[r2SCAN shifted to the HSE06 gap] Ag8TiS6 (Pmn21): long-wavelength refractive index = 2.87, optical dielectric constant = 8.25, n at 589 nm = 3.48, Δn (long-wavelength limit) = 0.043, Δn(589 nm) = 0.234, absorption threshold for vertical transitions at α = 1 μm⁻¹ = 1.77 eV